DFT results

When (1,3-cyclohexadiene)(p-cymene)ruthenium adsorbed on a full inhibitor layer of bis(dimethylamino)dimethylsilane (bound by SiMe2(NMe2)2 + H* → SiC4H12N* + C2H7N; 2.1 per nm²) on amorphous SiO2 with 4.1 OH per nm² (1.45 nm² cell) is calculated with ωB97M-V//r²SCAN+rVV10 (remark: not checked against measurements; one patch of a glass that a learned potential made; the slab has a lower form), the non-dissociative adsorption energy (negative if bound) is -1.08 eV.